Computed values

amorphous In-Ga-Zn-O (In:Ga:Zn = 1:1:2), Ga atom (neighbours O at 1.82, 1.82, 1.86 and 1.88 Å; nearest metal Ga at 2.99 Å; 4.59 Å from the defect) at an O vacancy (charge +1; the missing O was bonded to 1 In, 1 Ga and 1 Zn; nearest metals Ga at 1.6 Å, In at 2.0 Å, Zn at 2.4 Å, Zn at 3.2 Å and Zn at 3.3 Å)
functional: LAK on r²SCAN geometries
remark: not checked against measurements; a learned potential made the glass; the isotropic part lacks core polarization; this form is never the stable one in HSE06
isotropic ⁶⁹Ga hyperfine coupling: 22.3 MHz
principal ⁶⁹Ga hyperfine value (smallest in size): 20.8 MHz
principal ⁶⁹Ga hyperfine value (middle in size): 21.6 MHz
principal ⁶⁹Ga hyperfine value (largest in size): 24.6 MHz

amorphous In-Ga-O with In:Ga = 1:2, Ga atom (neighbours O at 1.83, 1.90, 2.01, 2.03 and 2.07 Å; nearest metal Ga at 2.98 Å; 2.09 Å from the defect) at an O vacancy (charge +1; the missing O was bonded to 1 In and 3 Ga; nearest metals Ga at 2.1 Å, In at 2.1 Å, Ga at 2.2 Å, Ga at 2.4 Å and Ga at 3.2 Å)
functional: HSE06 on r²SCAN geometries
remark: not checked against measurements; a learned potential made the glass; it may ionize in a larger cell; this method's Ga and In couplings were 30 to 70% too small in two measured radicals; the isotropic part lacks core polarization; this form is never the stable one in HSE06
isotropic ⁶⁹Ga hyperfine coupling: 136 MHz
principal ⁶⁹Ga hyperfine value (smallest in size): 130 MHz
principal ⁶⁹Ga hyperfine value (middle in size): 131 MHz
principal ⁶⁹Ga hyperfine value (largest in size): 146 MHz

low-density amorphous InGaZnO₄ (4.75 g/cm³), Ga atom (neighbours O at 1.84, 1.84, 1.85 and 1.85 Å; nearest metal Ga at 2.88 Å; 5.58 Å from the defect) at an O vacancy (charge +1; the missing O was bonded to 1 In, 1 Ga and 2 Zn; nearest metals Zn at 2.1 Å, Ga at 2.2 Å, In at 2.4 Å, Zn at 2.9 Å and Zn at 2.9 Å)
functional: r2SCAN
remark: not checked against measurements; a learned potential made the glass; this method's Ga and In couplings were 30 to 70% too small in two measured radicals; the isotropic part lacks core polarization; this form is never the stable one in HSE06
isotropic ⁶⁹Ga hyperfine coupling: 78.4 MHz
principal ⁶⁹Ga hyperfine value (smallest in size): 75.3 MHz
principal ⁶⁹Ga hyperfine value (middle in size): 75.4 MHz
principal ⁶⁹Ga hyperfine value (largest in size): 84.5 MHz

amorphous Ga-Zn-O with Ga:Zn = 1:1, Ga atom (neighbours O at 1.81, 1.84, 1.88 and 1.90 Å; nearest metal Zn at 3.03 Å; 4.19 Å from the defect) at an O vacancy (charge +1; the missing O was bonded to 2 Ga and 1 Zn; nearest metals Ga at 1.6 Å, Ga at 1.8 Å, Zn at 2.5 Å, Ga at 3.0 Å and Zn at 3.3 Å)
functional: HSE06 on r²SCAN geometries
remark: not checked against measurements; a learned potential made the glass; this method's Ga and In couplings were 30 to 70% too small in two measured radicals; the isotropic part lacks core polarization; this form is never the stable one in HSE06
isotropic ⁶⁹Ga hyperfine coupling: 66.5 MHz
principal ⁶⁹Ga hyperfine value (smallest in size): 62.0 MHz
principal ⁶⁹Ga hyperfine value (middle in size): 62.4 MHz
principal ⁶⁹Ga hyperfine value (largest in size): 75.2 MHz